Calculated properties

PBEsol predicts that MoN2Nb [P-6m2] has a softest optical mode frequency at q = 0 (negative if unstable) of 162.8 cm⁻¹.